{"formula": "tetragonal CrZn8", "sg": "I4/mmm, no. 139", "xc": "r2SCAN", "volume scaling exponent of the magnetic moment": 0.52, "inverse volume compressibility [GPa]": 95.0}
{"formula": "monoclinic C4H10Cl2N10Zn", "sg": "C2/c, no. 15", "xc": "r2SCAN+rVV10", "electron density-of-states effective mass [mₑ]": 16, "conduction-band effective DOS at 300 K [cm^-3]": 1.6e+21, "energy offset of the second conduction band from the first [eV]": 0.00, "hole mass [mₑ]": 22, "density of states effective mass of holes [mₑ]": 13, "effective density of states in the valence band at 300 K [cm^-3]": 1.2e+21}
{"formula": "monoclinic Ba2Mg5Zn4", "sg": "C2/m, no. 12", "xc": "r2SCAN", "average atomic basin volume of barium from Bader analysis [Å³]": 32.5, "average atomic basin volume of magnesium from Bader analysis [Å³]": 15.1, "average atomic basin volume of zinc from Bader analysis [Å³]": 39.2}
{"formula": "orthorhombic HfCo6Ga5", "sg": "Cmmm, no. 65", "xc": "r2SCAN", "enthalpy of formation [eV/atom]": -0.26}